{"compound": "Mo(110) (clean surface)", "system": "surface Mo atom (bonded to 10 Mo, and to Ru of the adsorbate; 0.1 Å above the adsorbate-free surface's top heavy atom) beside intact adsorbed (2,4-dimethylpentadienyl)(ethylcyclopentadienyl)ruthenium, θ = 0.89 nm⁻²", "method": "r²SCAN on r²SCAN+rVV10 geometries", "remark": "partly dissociated, with a bond stretched by over 18%", "Bader charge of Mo (ground state) [e]": 0.07, "Bader charge of Mo (with the core hole, counting its charge) [e]": -0.35}